LAK ΔSCF on r²SCAN geometries predicts that a metal with a share of the trapped electrons at an O vacancy holding one H (charge -1; with two electrons trapped on metals) in low-density amorphous InGaZnO$_4$ (5.53 g/cm³) (remark: not checked against measurements; a learned potential made the glass; some sites may ionize in a larger cell; some sites aren't minima in HSE06; some sites include a lasting rearrangement of the glass; most sites are probably less stable than at charge +1) has a 1σ width of the In 3d core-level shift (CLS) distribution for the 32 sites where that species is In of 0.29 eV and a 1σ width of the Zn 2p core-level shift (CLS) distribution for the 12 sites where that species is Zn of 0.39 eV.